DFT results

Formula  Space group  Theory  Computed band gap [eV]
NbCr3Ag2S8  No. 17  r2SCAN  0.29
La2InSbO7  Imma  GW (G₀W₀@r2SCAN)  4.32
WCs3H7  No. 42  HSE06  2.56
Ga2SeS2  No. 109  HSE06  3.51